Calculated properties

## Sr2Zn4Ga3Sn [P-4m2], at 2 GPa
DFT-LDA results
density of electronic states g(E) within roughly 0.2 eV on either side of the Fermi level: 0.343 states/eV per atom

## La2InTe [Imma]
GGA-PBEsol results
theoretical density: 6.481 g/cm3
mean nearest-neighbour distance: 3.201 Å
lattice parameter a: 8.931 Å
lattice parameter b: 12.87 Å
unit-cell edge length c: 9.278 Å

## fcc Ar [Fm-3m], at 2 GPa
HSE06+D3 results
mean atomic volume: 30.8 Å³ per atom

## Al5NiMoTi [Pmm2]
r²SCAN-L results
density of electronic states g(E) within roughly 0.2 eV on either side of the Fermi level: 0.577 states/eV per atom

## Rb2GeBr2I2 [I4/mmm], under biaxial strain of +1% in the (001) plane
GGA-PBEsol results
hole effective mass mh* harmonically averaged over directions: 0.172 m_e
total energy per atom referenced to zero strain: 1.010 meV per atom
average in-plane stress (σxx + σyy)/2 (tensile > 0): 0.436 GPa

## AuLiSr2O4 [P4/mmm]
HSE results
conduction-band effective mass: 0.94 m_e

## Hf2WTaC4 [C2/m]
GGA-PBEsol results
density of electronic states g(E) within roughly 0.2 eV on either side of the Fermi level: 0.309 states/eV per atom
Voigt–Reuss–Hill shear modulus: 217.1 GPa
Hill-averaged Young's modulus: 527.5 GPa
Poisson's ratio (Voigt–Reuss–Hill average): 0.215
longitudinal acoustic velocity (polycrystalline average): 6.499 km/s
speed of sound (shear waves, polycrystal): 3.916 km/s

## Ti2TaIr [P42/mmc]
vdW-DF-C09 results
remark: doubtful: it includes the strain energy of another functional's geometry
total-energy difference E − E_Ama2: 5.27 meV per atom